Simulation summary

Within DD-r²SCAN, the Si-Si pair (Si<sub>Hf</sub>–Si<sub>Hf</sub>) in m-HfO<sub>2</sub> (net spin 1 μB at charge -1 and 0 μB at charge -2) (remark: one charge is never the lowest (negative U); the host also self-traps holes; such values missed their lab check) is found to have a spectral width of the emission at T = 0 K (h⁺ capture, initial q = -2) of 0.62 eV.
The Si-H pair (Si<sub>Al</sub>–H<sub>i</sub>) in corundum (Al<sub>2</sub>O<sub>3</sub>) (net spin 1 μB at charge +1 and 0 μB at charge 0, in a metastable form at charge +1) was studied in r²SCAN (remark: one charge is never the lowest (negative U); such values missed their lab check), where its spectral width of the emission at T = 0 K (h⁺ capture, initial q = 0) equals 0.81 eV.